First-principles data

compound  space group  functional  real dielectric function ε1(633 nm)  ε2 at 633 nm
LaYAg  Cmcm  DFT (r2SCAN)  -5.3  16
tetragonal MoIr3Al2  P4/mmm, tetragonal  DFT (r2SCAN)  7.9  29
tetragonal BaNi6As2  P4/mmm, tetragonal  DFT (r2SCAN)  -7.5  16
C15b AuBe5  -  DFT (r2SCAN)  9.0  8.3
cubic MgNbRu2  Fm-3m, cubic  DFT (r2SCAN)  13  29
tetragonal BaAg2BiAs  P4/nmm, tetragonal  r²SCAN+rVV10  9.5  8.6
Cu5Zn  Cmmm  DFT (r2SCAN)  -13  4.0
tetragonal Ca2IrAu  P4/mmm, tetragonal  DFT (r2SCAN)  -12  16